First-principles data

Sr2Pt2In (C2/c), (010) surface, 8.9 Å film
functional: DFT-r2SCAN
mean distance to the nearest neighbour: 2.791 Å
distance between the film's outermost nuclei: 7.702 Å
shortest distance between two atoms: 2.645 Å